TiNb4 (C2/m), (100) surface, 13.4 Å film by r2SCAN+rVV10 => electron work function 3.72 eV
InAu2Y, (11-20)-oriented film, thickness t ≈ 9 Å (ordered-cell indices), Cu substitution at the outermost Au sites by r²SCAN => electron work function 3.86 eV